Within HSE06@PBE, InB2AlP4 in Amm2 (-1% uniaxial strain along [001]) is found to have a theoretical smallest direct gap of 1.062 eV.

Hf3N2O3 in Cmcm (+2.25% uniaxial strain along [001]) was studied in DFT (PBEsol), where its theoretical smallest direct gap equals 3.424 eV.

Within rev-vdW-DF2, B6N5P in R32 is found to have a theoretical smallest direct gap of 1.916 eV.

ZrSnO4 in Cmmm was studied in HSE06@PBE, where its theoretical smallest direct gap equals 4.041 eV.

Within PBE+D3(BJ), In2SbCl in Pmn2_1 (-2% uniaxial strain along [010]) is found to have a theoretical smallest direct gap of 0.621 eV.

Al2PAs in R3m (+1% biaxial strain in the (0001) plane, other dimensions held) was studied in DFT (PBE), where its theoretical smallest direct gap equals 2.102 eV.

Within GW (G0W0@LDA), HfGeO4 (hafnium germanate) in P-4m2 is found to have a theoretical smallest direct gap of 2.097 eV.

Within hybrid DFT (HSE06), In2Ga2Se3Te in P3m1 is found to have a theoretical smallest direct gap of 0.656 eV.

Within DFT-LDA, Ge2Sb2S5 in Cm is found to have a theoretical smallest direct gap of 0.453 eV.

vacancy-ordered double perovskite rubidium hexabromostannate in Fm-3m was studied in GW (G0W0@PBE), where its theoretical smallest direct gap equals 3.062 eV.

Within DFT (r2SCAN), WMoSe2Te2 in P-6m2 is found to have a theoretical smallest direct gap of 0.818 eV.

GaBNP in P3m1 was studied in PBE0@PBE, where its theoretical smallest direct gap equals 1.911 eV.

Within DFT (PBE), Pb6S3Se2Te in P4/mmm is found to have a theoretical smallest direct gap of 0.217 eV.

KAgBr2 in P-3m1 (+1.5% biaxial strain in the (0001) plane, other dimensions held) was studied in HSE06@PBE, where its theoretical smallest direct gap equals 3.642 eV.

NaIO2F2 in Cmcm was studied in HSE06@PBE, where its theoretical smallest direct gap equals 5.896 eV.

Within PBE0@PBE, Cs2NaYCl6 (cesium sodium yttrium chloride) in Fm-3m is found to have a theoretical smallest direct gap of 7.433 eV.